Simulation summary

r2SCAN+rVV10 gives Co3Ir6ScZr2 (C2/m) (remark: doubtful: the cell and its end members may not have kept one structure) an enthalpy of mixing ΔH_mix from the P4/mmm end members ZrIr2Co and ScIr2Co of -18.47 meV atom⁻¹.